Computed values

1. Cr4Ru3Pt9 intermetallic (space group I4/mmm, #139): DFT-PBE site magnetic moment (max.) 2.39 Bohr magnetons, Js 0.37 T, Fermi-level spin polarization magnitude 41 %, energy of the lowest non-ferromagnetic order relative to the ferromagnetic state 51 meV per magnetic atom
2. GdPaPt2 intermetallic (space group P2_1/m, #11): DFT-r2SCAN (remark: the magnetic order is undecided) site magnetic moment (max.) 7.08 Bohr magnetons, Js 0.97 T, Fermi-level spin polarization magnitude 0.0 %, energy of the lowest non-ferromagnetic order relative to the ferromagnetic state 3 meV per magnetic atom